Simulation summary

Q: What does DFT-r2SCAN give for TiNbB₂ [Amm2]?
A: The spin polarisation of the current, negative for the minority spin is 0.00 %, the lowest plasma frequency of any direction is 3.53 eV, the highest plasma frequency of any direction is 6.48 eV, the resistivity times mean free path is 11.3 10⁻¹⁶ Ω m², the resistivity times mean free path, along the best axis is 6.3 10⁻¹⁶ Ω m² and the resistivity times mean free path, along the worst axis is 19.0 10⁻¹⁶ Ω m².

Task: estimate the DFT-r2SCAN result for Nb₂C [Pnma].
Answer: spin polarisation of the current, negative for the minority spin 0.00 %, lowest plasma frequency of any direction 2.10 eV, highest plasma frequency of any direction 2.54 eV, resistivity times mean free path 39.1 10⁻¹⁶ Ω m², resistivity times mean free path, along the best axis 31.8 10⁻¹⁶ Ω m² and resistivity times mean free path, along the worst axis 44.5 10⁻¹⁶ Ω m²

Q: What does DFT-r2SCAN give for Li₆Hg₃In [P2₁/m]?
A: The spin polarisation of the current, negative for the minority spin is 0.00 %, the lowest plasma frequency of any direction is 4.14 eV, the highest plasma frequency of any direction is 5.38 eV, the resistivity times mean free path is 16.9 10⁻¹⁶ Ω m², the resistivity times mean free path, along the best axis is 13.9 10⁻¹⁶ Ω m² and the resistivity times mean free path, along the worst axis is 21.8 10⁻¹⁶ Ω m².

Task: estimate the DFT-r2SCAN result for CaRhCu [Imma].
Answer: spin polarisation of the current, negative for the minority spin 0.00 %, lowest plasma frequency of any direction 3.14 eV, highest plasma frequency of any direction 4.43 eV, resistivity times mean free path 14.4 10⁻¹⁶ Ω m², resistivity times mean free path, along the best axis 11.5 10⁻¹⁶ Ω m² and resistivity times mean free path, along the worst axis 17.9 10⁻¹⁶ Ω m²

Q: What does DFT-r2SCAN give for Mg₃TcN₄ [Pmn2₁]?
A: The spin polarisation of the current, negative for the minority spin is 100 %, the lowest plasma frequency of any direction is 0.31 eV, the highest plasma frequency of any direction is 0.62 eV, the resistivity times mean free path is 160.7 10⁻¹⁶ Ω m², the resistivity times mean free path, along the best axis is 96.9 10⁻¹⁶ Ω m² and the resistivity times mean free path, along the worst axis is 341.7 10⁻¹⁶ Ω m².

Task: estimate the DFT-r2SCAN result for Hf₃SiC₂ [P6₃/mmc].
Answer: spin polarisation of the current, negative for the minority spin 0.00 %, lowest plasma frequency of any direction 4.70 eV, highest plasma frequency of any direction 5.07 eV, resistivity times mean free path 15.4 10⁻¹⁶ Ω m², resistivity times mean free path, along the best axis 15.0 10⁻¹⁶ Ω m² and resistivity times mean free path, along the worst axis 16.5 10⁻¹⁶ Ω m²

Task: estimate the DFT-r2SCAN result for Ti₄PbC₃ [P6₃/mmc].
Answer: spin polarisation of the current, negative for the minority spin 0.00 %, lowest plasma frequency of any direction 3.02 eV, highest plasma frequency of any direction 3.59 eV, resistivity times mean free path 19.2 10⁻¹⁶ Ω m², resistivity times mean free path, along the best axis 17.0 10⁻¹⁶ Ω m² and resistivity times mean free path, along the worst axis 25.6 10⁻¹⁶ Ω m²

Task: estimate the r²SCAN+rVV10 result for Bi₂In₃S₇ [Cmc2₁].
Answer: spin polarisation of the current, negative for the minority spin 0.00 %, root-mean-square Fermi velocity 2.85 10⁵ m/s, lowest plasma frequency of any direction 1.06 eV, resistivity times mean free path 62.6 10⁻¹⁶ Ω m², resistivity times mean free path, along the best axis 36.5 10⁻¹⁶ Ω m² and resistivity times mean free path, along the worst axis 121.4 10⁻¹⁶ Ω m²

Task: estimate the DFT-r2SCAN result for Ni3Pb2S2 [R-3m].
Answer: spin polarisation of the current, negative for the minority spin 0.00 %, lowest plasma frequency of any direction 1.91 eV, highest plasma frequency of any direction 2.09 eV, resistivity times mean free path 35.1 10⁻¹⁶ Ω m², resistivity times mean free path, along the best axis 32.5 10⁻¹⁶ Ω m² and resistivity times mean free path, along the worst axis 41.9 10⁻¹⁶ Ω m²

Q: What does DFT-r2SCAN give for AlB₂ [P6/mmm]?
A: The spin polarisation of the current, negative for the minority spin is 0.00 %, the lowest plasma frequency of any direction is 8.41 eV, the highest plasma frequency of any direction is 10.52 eV, the resistivity times mean free path is 9.2 10⁻¹⁶ Ω m², the resistivity times mean free path, along the best axis is 6.7 10⁻¹⁶ Ω m² and the resistivity times mean free path, along the worst axis is 11.2 10⁻¹⁶ Ω m².

Task: estimate the r²SCAN+rVV10 result for Hf₂Se₃ [Cc].
Answer: spin polarisation of the current, negative for the minority spin 0.00 %, root-mean-square Fermi velocity 4.48 10⁵ m/s, lowest plasma frequency of any direction 1.18 eV, resistivity times mean free path 23.2 10⁻¹⁶ Ω m², resistivity times mean free path, along the best axis 16.3 10⁻¹⁶ Ω m² and resistivity times mean free path, along the worst axis 131.6 10⁻¹⁶ Ω m²

Q: What does r²SCAN+rVV10 give for Bi₂Ge₃S₆ [R3m]?
A: The spin polarisation of the current, negative for the minority spin is 0.00 %, the root-mean-square Fermi velocity is 3.13 10⁵ m/s, the lowest plasma frequency of any direction is 0.57 eV, the resistivity times mean free path is 85.9 10⁻¹⁶ Ω m², the resistivity times mean free path, along the best axis is 61.1 10⁻¹⁶ Ω m² and the resistivity times mean free path, along the worst axis is 449.7 10⁻¹⁶ Ω m².

Task: estimate the r²SCAN+rVV10 result for TlHfTe₂ [R3̄m].
Answer: spin polarisation of the current, negative for the minority spin 0.00 %, root-mean-square Fermi velocity 4.56 10⁵ m/s, lowest plasma frequency of any direction 1.55 eV, resistivity times mean free path 19.8 10⁻¹⁶ Ω m², resistivity times mean free path, along the best axis 14.1 10⁻¹⁶ Ω m² and resistivity times mean free path, along the worst axis 99.3 10⁻¹⁶ Ω m²

Q: What does DFT-r2SCAN give for Ba₂MgSn₆ [P3̄m1]?
A: The spin polarisation of the current, negative for the minority spin is 0.00 %, the lowest plasma frequency of any direction is 2.55 eV, the highest plasma frequency of any direction is 5.14 eV, the resistivity times mean free path is 20.8 10⁻¹⁶ Ω m², the resistivity times mean free path, along the best axis is 15.8 10⁻¹⁶ Ω m² and the resistivity times mean free path, along the worst axis is 55.8 10⁻¹⁶ Ω m².

Q: What does DFT-r2SCAN give for C15 HfMo₂?
A: The spin polarisation of the current, negative for the minority spin is 0.00 %, the lowest plasma frequency of any direction is 5.13 eV, the highest plasma frequency of any direction is 5.13 eV, the resistivity times mean free path is 12.1 10⁻¹⁶ Ω m², the resistivity times mean free path, along the best axis is 12.1 10⁻¹⁶ Ω m² and the resistivity times mean free path, along the worst axis is 12.1 10⁻¹⁶ Ω m².

Q: What does DFT-r2SCAN give for Ni₃Cu₄Zn [C2/m]?
A: The spin polarisation of the current, negative for the minority spin is 0.00 %, the lowest plasma frequency of any direction is 4.81 eV, the highest plasma frequency of any direction is 5.55 eV, the resistivity times mean free path is 8.9 10⁻¹⁶ Ω m², the resistivity times mean free path, along the best axis is 7.2 10⁻¹⁶ Ω m² and the resistivity times mean free path, along the worst axis is 10.6 10⁻¹⁶ Ω m².